* IrV<sub>3</sub>Zr<sub>2</sub> (P6<sub>3</sub>/mmc): PET-OMAD-S (machine-learned potential) (remark: without LO-TO splitting) highest optical phonon frequency at Γ 315 cm-1
* CoNi2Te2 (Ibam): MACE-MPA-0 (machine-learned potential) (remark: without LO-TO splitting) highest optical phonon frequency at Γ 286 cm-1
* LaPdRhSi<sub>2</sub> (I-4m2): PBEsol (remark: without LO-TO splitting) highest optical phonon frequency at Γ 344 cm-1
* ScFe6Ge4 (R-3m): PBEsol (remark: not the ground state; without LO-TO splitting) highest optical phonon frequency at Γ 341 cm-1
* MgMn<sub>2</sub>O<sub>8</sub> (P-3m1): PET-OMat-S+D3(BJ) (machine-learned potential) (remark: without LO-TO splitting) highest optical phonon frequency at Γ 1013 cm-1
* CdHgMg<sub>2</sub>Se<sub>4</sub> (P3m1): MACE-MPA-0 (machine-learned potential) (remark: without LO-TO splitting) highest optical phonon frequency at Γ 269 cm-1
* CdSSe<sub>4</sub>Zn<sub>4</sub> (I-4m2): PET-MAD-S 1.6 (machine-learned potential) (remark: without LO-TO splitting) highest optical phonon frequency at Γ 293 cm-1
* Cu<sub>2</sub>Ni<sub>5</sub>Ti (I4/mmm): EAM (force field) (remark: without LO-TO splitting) highest optical phonon frequency at Γ 338 cm-1
* Br<sub>2</sub>CdCl<sub>2</sub>Rb<sub>2</sub> (I4/mmm): LDA (remark: without LO-TO splitting) highest optical phonon frequency at Γ 268 cm-1
* Cd<sub>2</sub>CsNaSb<sub>2</sub> (P-3m1): PBEsol (remark: without LO-TO splitting) highest optical phonon frequency at Γ 176 cm-1
* Ag<sub>4</sub>Si (P-42<sub>1</sub>c): SCC-DFTB (tight binding) (remark: without LO-TO splitting) highest optical phonon frequency at Γ 228 cm-1
* Co<sub>2</sub>FeNi<sub>2</sub>Pt<sub>5</sub> (P4/mmm): SevenNet-l3i5 (machine-learned potential) (remark: without LO-TO splitting) highest optical phonon frequency at Γ 279 cm-1